* ScMgPd4In2 (space group R-3m, no. 166): r2SCAN meta-GGA cell volume per atom 17.0 Å^3/atom
* SrYPd4 (space group F-43m, no. 216): r2SCAN meta-GGA Sr-site V_zz 0.00 ×10²¹ V/m², Y-site V_zz 0.00 ×10²¹ V/m², Pd-site V_zz -11.2 ×10²¹ V/m², EFG asymmetry parameter η at the Pd site 0.00, absolute value of eQV_zz/h at the palladium nucleus 178 MHz, maximum palladium nuclear quadrupole resonance (NQR) frequency 53.4 MHz
* YMnRhGe2 (space group I-4m2, no. 119): r2SCAN meta-GGA plasma energy 2.36 eV, root-mean-square Fermi velocity 3.26 ×10⁵ m/s, ρλ 31.0 ×10⁻¹⁶ Ω m², plasma frequency along the direction where it is lowest 2.27 eV, maximum plasma energy ħω_p 2.55 eV, ρλ product along the best axis 25.6 ×10⁻¹⁶ Ω m²
* LaNi2GaGe (space group P4/nmm, no. 129): r2SCAN meta-GGA ⟨q_Bader⟩(La) 1.53 e, ⟨q_Bader⟩(Ni) -0.49 e, ⟨q_Bader⟩(Ga) -0.09 e, ⟨q_Bader⟩(Ge) -0.45 e
* Al12Si (space group Im-3, no. 204): r2SCAN meta-GGA real dielectric function ε_1(633 nm) -59, imaginary part of the dielectric constant at a wavelength of 633 nm 21
* C12H10CuN6S2 (space group C2/c, no. 15): r2SCAN+rVV10 spacing between the uppermost valence band and the next one of like spin 0.14 eV
* MgV3I8 (space group C2/m, no. 12): r2SCAN+U+rVV10 magnetic moment 0.00 Bohr magnetons per atom
* Ti4NbRu5 (space group P4/mmm, no. 123): r2SCAN meta-GGA plasma energy 3.85 eV, root-mean-square Fermi velocity 4.94 ×10⁵ m/s, ρλ 17.9 ×10⁻¹⁶ Ω m², plasma frequency along the direction where it is lowest 2.85 eV, maximum plasma energy ħω_p 4.26 eV, ρλ product along the best axis 14.9 ×10⁻¹⁶ Ω m²
* SrMnF5 (space group C2/c, no. 15): r2SCAN+U (remark: elastically unstable) ρ 3.94 g/cm³
* CaFe4Ge6 (space group I-42m, no. 121): r2SCAN meta-GGA Bader volume averaged over Ca sites 12.8 Å³, Bader volume averaged over Fe sites 12.2 Å³, Bader volume averaged over Ge sites 18.6 Å³
* TaV6Ru5 (space group Immm, no. 71): r2SCAN meta-GGA Ta local moment -0.13 μB
* Rb2PaI6 (space group Fm-3m, no. 225): r2SCAN+rVV10 distance between the nearest protactinium and iodine atoms 3.02 Å, distance between the nearest rubidium and iodine atoms 4.17 Å
* Rb6Au2I3Cl (space group C2/m): r2SCAN+rVV10 cell volume per atom 43.3 Å^3/atom
* Ba4Se (space group Pm-3m): r2SCAN+rVV10 electron occupation of the 5p subshell per barium atom 6.0, E_F-referenced center of mass of the occupied Ba 5p partial DOS -14.64 eV, electron occupation of the 4p subshell per selenium atom 5.5, E_F-referenced center of mass of the occupied Se 4p partial DOS -3.55 eV
* Ba7Au2N2 (space group C2/m, no. 12): r2SCAN meta-GGA ⟨q_Bader⟩(Ba) 0.99 e, ⟨q_Bader⟩(Au) -1.59 e, ⟨q_Bader⟩(N) -1.89 e
* FrCoCl3 (space group P63/mmc): r2SCAN+U+rVV10 shear modulus 12.1 GPa, Young modulus 30.7 GPa, transverse contraction ratio 0.27, ρ 4.72 g/cm³, bulk modulus under hydrostatic loading 21.5 GPa, universal anisotropy index A^U 0.72
* Co5Si (space group C2/m, no. 12): r2SCAN meta-GGA cobalt 3d density of states at the Fermi energy per eV per cobalt atom 0.67, silicon 3p density of states at the Fermi energy per eV per silicon atom 0.18
* PuOs2 (space group Fd-3m, no. 227): r2SCAN meta-GGA unscreened free-electron (Drude) plasma energy 2.94 eV, position of the lowest plasmon resonance 16.01 eV, −ε_1/ε_2 at 633 nm 0.41, solar absorptance α_s (opaque) 34 %, luminous transmittance T_lum for a 10 nm thin film 13 %, average interband dielectric loss factor ε″ over the 800–2500 nm band 66
* BaMo(PO4)2 (space group P-3): r2SCAN+U shifted to the HSE06 gap refractive index extrapolated to infinite wavelength 1.85, high-frequency dielectric constant 3.42, refractive index at 589 nm 1.97, Δn(λ → ∞) 0.016, optical anisotropy Δn (589 nm) 0.070, photon energy hν at the 1 per micron onset of direct absorption 2.14 eV
* CaScBi (space group I4/mmm, no. 139): r2SCAN+rVV10 cell volume per atom 28.6 Å^3/atom
* MgRhGe4 (space group I4/mcm, no. 140): r2SCAN meta-GGA abs. cross section per particle volume (small sphere in water, 400–700 nm) 11 μm²/μm³, abs. cross section per particle volume (small sphere in water, 700–1350 nm) 3.7 μm²/μm³
* PtIrO4 (space group Cmmm, no. 65): r2SCAN meta-GGA d(log moment)/d(log volume) 1.24, bulk modulus under hydrostatic loading 265 GPa
* Sr2Pt4Ge3Sb (space group P-4m2, no. 115): r2SCAN meta-GGA DOS at the Fermi level (SOC included) 0.45 per eV per atom
* paraelectric lithium niobate: r2SCAN meta-GGA dE_g/dP 21.5 meV/GPa, calculated band gap volume deformation potential -3.44 eV, calculated slope of the minimum direct gap vs. ln(V/V_0) -2.00 eV, bulk modulus under hydrostatic loading 160 GPa; vs experimental value: LiNbO3 (trigonal, R3c): bulk modulus 114.9 GPa (single crystal, 293 K, Hill average of single-crystal constants, adiabatic, resonance)
* Ag5In2O6 (space group P-31m, no. 162): r2SCAN meta-GGA calculated band gap 0.00 eV
* RbKCrS3 (space group C2/c, no. 15): r2SCAN+rVV10 ⟨q_Bader⟩(Rb) 0.82 e, ⟨q_Bader⟩(K) 0.81 e, ⟨q_Bader⟩(Cr) 1.43 e, ⟨q_Bader⟩(S) -1.02 e
* NaAuUTe3 (space group Cmcm, no. 63): r2SCAN+rVV10 energy above the hull (EAH) 8 meV/atom, energy of cohesion 3.91 eV per atom, ρ 7.82 g/cm³, spin-orbit-corrected formation energy per atom -0.823 eV per atom
* Sr2Pd3Sn5 (space group Ibam, no. 72): r2SCAN meta-GGA Bader volume averaged over Sr sites 19.8 Å³, Bader volume averaged over Pd sites 24.0 Å³, Bader volume averaged over Sn sites 26.1 Å³
* BaAgAu4In2 (space group R-3m, no. 166): r2SCAN meta-GGA Bader volume averaged over Ba sites 27.6 Å³, Bader volume averaged over Ag sites 16.0 Å³, Bader volume averaged over Au sites 25.7 Å³, Bader volume averaged over In sites 19.8 Å³
* Ba2C (space group P4/mmm, no. 123): r2SCAN meta-GGA barium 5d density of states at the Fermi energy per eV per barium atom 0.77, carbon 2p density of states at the Fermi energy per eV per carbon atom 0.19
* Rh2SiSb (space group P21/m): r2SCAN meta-GGA electron occupation of the 4d subshell per rhodium atom 8.4, E_F-referenced center of mass of the occupied Rh 4d partial DOS -3.07 eV, electron occupation of the 3p subshell per silicon atom 2.6, E_F-referenced center of mass of the occupied Si 3p partial DOS -3.98 eV, electron occupation of the 5s subshell per antimony atom 1.6, E_F-referenced center of mass of the occupied Sb 5s partial DOS -10.24 eV
* Sr2SnF8 (space group C2/m): r2SCAN meta-GGA electron DOS mass m_de 0.77 m0, N_c at 300 K 1.7e+19 per cm³, energy separation to the next conduction band 3.81 eV, effective mass of holes 3.1 m0, density-of-states mass m_d* for holes 12 m0, valence-band effective DOS at 300 K 1e+21 per cm³